Computed values

| Formula | Method | Remark | Result |
|---|---|---|---|
| gas-phase reaction Si(iBu)Cl3 → SiHCl3 + Me2C=CH2 | PBE0-D3(BJ) | not checked against measurements | ΔH_298K for the reaction 135.8 kJ mol⁻¹; entropy change of the reaction at 298 K and 1 bar 165 J/(mol K) |
| gas-phase reaction AlCpCl2 → AlCl2 + Cp | ωB97M(2)//PBE0-D3(BJ) | not checked against measurements | ΔH_298K of reaction 342.3 kJ mol⁻¹ |
| abstraction reaction SiCl(CH₃)₃ + SiH₃ → Si(CH₃)₃ + SiH₃Cl in the gas phase | r2SCAN-D4//ωB97X-D3(BJ) | - | 298 K reaction enthalpy 39.1 kJ mol⁻¹ |
| PtCl₂(CO) + SiH₂Cl₂ → Pt(SiH₂Cl)Cl₃(CO) (gas phase, oxidative addition) | CCSD(T)//ωB97X-D3(BJ) | the same calculation in ωB97M-V missed its lab check on transition metals' reaction enthalpies; a species has a lower, rearranged form | 298 K reaction enthalpy -27.0 kJ mol⁻¹ |